DFT results

[PET-OMat-S+D3(BJ) (machine-learned potential)] HgCd2Mg3Te6 (Cm): formation enthalpy = -0.53 eV atom⁻¹
[DFT (PBEsol)] SnGaF5 (C2/c), Bi substituting for Sn, 1 in 4: ΔE_sub = 1.47 eV
[vdW-DF-cx] Y5Bi4Se (I4/m), (100) surface, 19.4 Å film: vacuum work function = 3.38 eV
[DFT (r2SCAN)] Ba2SrGa (P4/mmm): formation enthalpy = -0.22 eV atom⁻¹